Calculated properties

formula & space group & case & theory & remark & result \\
\hline
rhombohedral Bi$_{6}$SnSe$_{10}$ & R-3m, No. 166 & - & r2SCAN+rVV10 & - & vibrational Helmholtz free energy at 50 K 17 meV atom⁻¹; vibrational Helmholtz free energy at 100 K 10 meV atom⁻¹; vibrational Helmholtz free energy at 200 K -20 meV atom⁻¹; vibrational Helmholtz free energy at 298 K -62 meV atom⁻¹; vibrational Helmholtz free energy at 600 K -235 meV atom⁻¹; vibrational Helmholtz free energy at 1000 K -524 meV atom⁻¹ \\
monoclinic PdSiS$_{3}$ & C2/m, No. 12 & calculated at 600 K & r2SCAN+rVV10 & - & a-axis lattice thermal conductivity of a single 100 nm grain 0.51 W/(m K); lattice contribution to the thermal conductivity along b within one grain of size 100 nm 17 W/(m K); lattice thermal conductivity along the c axis within a single 100 nm grain 0.72 W/(m K) \\
VO(PO4) & P4/n & holes & r2SCAN with spin–orbit coupling & The holes are so heavy that they may hop rather than move in bands, which the calculation assumes & Seebeck coefficient α for a doping density of 1e+18/cm³ at 600 K 891 uV/K; Seebeck coefficient α for a doping density of 1e+19/cm³ at 600 K 693 uV/K; Seebeck coefficient α for a doping density of 1e+20/cm³ at 600 K 494 uV/K; Seebeck coefficient α for a doping density of 1e+21/cm³ at 600 K 295 uV/K \\
orthorhombic Ca$_{3}$SiO & Imma, No. 74 & - & HSE06 with spin–orbit coupling & - & intrinsic electron or hole concentration at 300 K 6.5e+13 cm⁻³; intrinsic electron or hole concentration at 600 K 6.8e+16 cm⁻³; intrinsic electron or hole concentration at 900 K 9.8e+17 cm⁻³ \\
cubic Ce$_{3}$Pt$_{3}$Bi$_{4}$ & I-43d, No. 220 & calculated at 300 K & r2SCAN+rVV10 & - & median heat-carrier MFP 44 nm; v$_{median}$ of heat-carrying phonons 1.6 km/s; median relaxation time of heat-carrying phonons 19 ps \\
hexagonal BaNbO$_{3}$ & P6$_{3}$/mmc, No. 194 & - & HSE06 with spin–orbit coupling & - & thermopower of the undoped material at 600 K assuming DOS-proportional scattering 132 uV/K; thermopower of the undoped material at 900 K assuming DOS-proportional scattering 127 uV/K \\
orthorhombic SrAl$_{2}$SiO$_{3}$N$_{2}$ & P2$_{1}$2$_{1}$2$_{1}$, No. 19 & free holes & HSE06 with spin–orbit coupling & The holes are so heavy that they may hop rather than move in bands, which the calculation assumes & Seebeck coefficient α for a doping density of 1e+18/cm³ at 900 K 802 uV/K; Seebeck coefficient α for a doping density of 1e+19/cm³ at 900 K 604 uV/K; Seebeck coefficient α for a doping density of 1e+20/cm³ at 900 K 405 uV/K; Seebeck coefficient α for a doping density of 1e+21/cm³ at 900 K 207 uV/K \\
trigonal Bi$_{4}$In$_{2}$S$_{9}$ & P-3c1, No. 165 & - & r2SCAN+rVV10 & - & root-mean-square displacement of Bi along one axis at 298 K 0.119 angstrom; root-mean-square displacement of In along one axis at 298 K 0.116 angstrom; root-mean-square displacement of S along one axis at 298 K 0.119 angstrom \\
orthorhombic MgZnS$_{2}$ & Pmc2$_{1}$, No. 26 & - & r2SCAN & - & frequency ω of the strongest infrared-active mode 349 cm⁻¹; highest infrared intensity among the vibrational modes 233 km/mol; IR intensity summed over all modes 1330 km/mol; highest longitudinal-optic (LO) polar mode frequency 413 cm⁻¹ \\
monoclinic SrCaMnGaO$_{5}$ & C2, No. 5 & - & r2SCAN+U and HSE06 & signs depend on the cell's orientation & piezoelectric modulus d$_{14}$ -1.4 pC/N; piezoelectric modulus d$_{16}$ -3.9 pC/N; piezoelectric modulus d$_{21}$ -4.3 pC/N; piezoelectric modulus d$_{22}$ 6.0 pC/N; piezoelectric modulus d$_{23}$ -0.5 pC/N; piezoelectric modulus d$_{25}$ -3.4 pC/N \\
tetragonal MgPd$_{5}$P & P4/mmm, No. 123 & - & r2SCAN & - & vibrational Helmholtz free energy at 50 K 32 meV atom⁻¹; vibrational Helmholtz free energy at 100 K 29 meV atom⁻¹; vibrational Helmholtz free energy at 200 K 10 meV atom⁻¹; vibrational Helmholtz free energy at 298 K -18 meV atom⁻¹; vibrational Helmholtz free energy at 600 K -149 meV atom⁻¹; vibrational Helmholtz free energy at 1000 K -383 meV atom⁻¹ \\
rhombohedral NaMg$_{3}$Al$_{6}$Si$_{6}$O$_{18}$(BO$_{3}$)$_{3}$(OH)$_{4}$ & R3m, No. 160 & - & r2SCAN & - & highest linear electro-optical (Pockels) coefficient 1.03 pm/V; largest product of the cubed refractive index and the Pockels coefficient 4.27 pm/V; maximum n³r/ε with ε along the applied field 0.79 pm/V \\
hexagonal LiBaAs & P-6m2, No. 187 & calculated at 600 K & r2SCAN+rVV10 & - & lattice heat conductivity 1.8 W/(m K); κ$_{L}$ (isotopically pure) 1.8 W/(m K); lattice thermal conductivity including grain-boundary scattering (100 nm grains) 1.4 W/(m K); lattice thermal diffusivity (D$_{lat}$) 1.2 mm²/s; constant-volume volumetric heat capacity ρc_v 1.51 MJ/(m³ K); heat-capacity-weighted anharmonic linewidth-to-frequency ratio in percent 3.5 \\
monoclinic AgGe$_{2}$AsSe$_{6}$ & C2/c, No. 15 & - & r2SCAN+rVV10 & - & isochoric specific heat capacity (298 K) 0.296 J/g·K \\
tetragonal Cs$_{2}$NaMnF$_{6}$ & I4/mmm, No. 139 & - & r2SCAN+U & - & root-mean-square displacement of Cs along one axis at 298 K 0.113 angstrom; root-mean-square displacement of Na along one axis at 298 K 0.134 angstrom; root-mean-square displacement of Mn along one axis at 298 K 0.093 angstrom; root-mean-square displacement of F along one axis at 298 K 0.123 angstrom \\
rhombohedral CaFeTi(PO$_{4}$)$_{3}$ & R3c, No. 161 & - & r2SCAN+U & - & ω$_{max}$ 1246 cm⁻¹; highest LO phonon frequency at Γ 1246 cm⁻¹; average phonon wavenumber 486 cm⁻¹; Debye temperature θ$_{D}$ from the average phonon frequency 932 K; largest gap in the phonon spectrum 241 cm⁻¹; phonon zero-point energy E$_{ZP}$ 90.4 meV atom⁻¹ \\
Ca2Si5N8 & Cc & electrons & HSE06 with spin–orbit coupling & - & Seebeck coefficient α for a doping density of 1e+18/cm³ at 900 K -560 uV/K; Seebeck coefficient α for a doping density of 1e+19/cm³ at 900 K -363 uV/K; Seebeck coefficient α for a doping density of 1e+20/cm³ at 900 K -178 uV/K; Seebeck coefficient α for a doping density of 1e+21/cm³ at 900 K -49 uV/K \\
C15b Laves phase CaMgNi$_{4}$ & - & - & r2SCAN & - & ω$_{max}$ 284 cm⁻¹; average phonon wavenumber 188 cm⁻¹; Debye temperature θ$_{D}$ from the average phonon frequency 360 K; largest gap in the phonon spectrum 0 cm⁻¹; phonon zero-point energy E$_{ZP}$ 34.9 meV atom⁻¹; isochoric specific heat capacity (298 K) 0.465 J/g·K \\
trigonal Ge$_{2}$Sb$_{2}$Se$_{5}$ & P-3m1, No. 164 & - & HSE06 with spin–orbit coupling & - & thermopower of the undoped material at 300 K assuming DOS-proportional scattering -21 uV/K; thermopower of the undoped material at 600 K assuming DOS-proportional scattering -13 uV/K; thermopower of the undoped material at 900 K assuming DOS-proportional scattering -41 uV/K \\
SiS2-type BeCl$_{2}$ & - & calculated at 300 K & r2SCAN+rVV10 & - & third-order force as a percentage of the second-order force for classical thermal displacements 19; percentage contribution of four-phonon processes to the scattering of heat-carrying phonons 29; percentage contribution of tunneling to thermal conductivity 5 \\
tetragonal YSc$_{4}$Pd$_{5}$ & P4/mmm, No. 123 & - & r2SCAN & - & maximum phonon energy 34 meV \\
Ca2P2Se6 & P21/c & electrons & HSE06 with spin–orbit coupling & - & Seebeck coefficient α for a doping density of 1e+18/cm³ at 600 K -712 uV/K; Seebeck coefficient α for a doping density of 1e+19/cm³ at 600 K -514 uV/K; Seebeck coefficient α for a doping density of 1e+20/cm³ at 600 K -318 uV/K; Seebeck coefficient α for a doping density of 1e+21/cm³ at 600 K -133 uV/K \\
SrSiF6 & R-3m & - & r2SCAN & - & energy above the convex hull 0.0 meV atom⁻¹; E$_{coh}$ per atom 5.28 eV per atom; density 4.10 g/cm^3 \\
Ba3Ga2Ge4O14 & P321 & electrons & r2SCAN with spin–orbit coupling & - & Seebeck coefficient α for a doping density of 1e+18/cm³ at 900 K -512 uV/K; Seebeck coefficient α for a doping density of 1e+19/cm³ at 900 K -317 uV/K; Seebeck coefficient α for a doping density of 1e+20/cm³ at 900 K -140 uV/K \\